thermal ALD of Mo on Mo(110) from MoOCl4, then HI, then H2, doses: 10 Pa for 2 s then 100 Pa for 10 s then 100 Pa for 10 s, with 5 s purges / a mean-field microkinetic model on RPBE//rev-vdW-DF2 (worse than guessing on published processes) (remark: this model missed its lab check; saturation is unsure, as dense layers rebuild the surface; no growth of Mo, with solid Mo4O11 favoured; that may be false, as this functional puts deposition too far uphill) / net number of Mo atoms deposited per unit area per cycle at 100 °C 0.00 atoms/nm² / net number of Mo atoms deposited per unit area per cycle at 200 °C 0.00 atoms/nm² / net number of Mo atoms deposited per unit area per cycle at 300 °C -0.013 atoms/nm²
three-step thermal ALD of MoSi2 with MoBr4, Si2Cl6 and H2 pulses, in that order, on Si-terminated tetragonal MoSi2(112), doses: 10 Pa for 2 s then 100 Pa for 10 s then 100 Pa for 10 s, with 5 s purges / a mean-field microkinetic model on optB88-vdW//rev-vdW-DF2 (worse than guessing on published processes) (remark: this model missed its lab check; growth from the precursor alone may be false; no growth of MoSi2, with solid MoBr2 favoured; that may be false, as this functional puts deposition too far uphill; not yet steady) / net number of Mo atoms deposited per unit area per cycle at 200 °C 0.00 atoms/nm² / net number of Si atoms deposited per unit area per cycle at 200 °C 0.00 atoms/nm²
thermal ALD of Mo3Si on Si-terminated Mo3Si(110) using Mo(CO)6, Si2Cl6 and H2 in sequence, doses: 10 Pa for 2 s then 100 Pa for 10 s then 100 Pa for 10 s, with 5 s purges / a mean-field microkinetic model on rev-vdW-DF2 (worse than guessing on published processes) (remark: this model missed its lab check; growth from the precursor alone may be false; the model has no sink for the precursor's carbon, so any that stays limits growth; no growth of Mo3Si; that may be false, as this functional puts deposition too far uphill) / net number of Mo atoms deposited per unit area per cycle at 100 °C 0.00 atoms/nm² / net number of Si atoms deposited per unit area per cycle at 100 °C 0.00 atoms/nm² / net number of Mo atoms deposited per unit area per cycle at 200 °C 0.00 atoms/nm² / net number of Si atoms deposited per unit area per cycle at 200 °C 0.00 atoms/nm² / net number of Mo atoms deposited per unit area per cycle at 300 °C 0.0050 atoms/nm² / net number of Si atoms deposited per unit area per cycle at 300 °C 0.010 atoms/nm²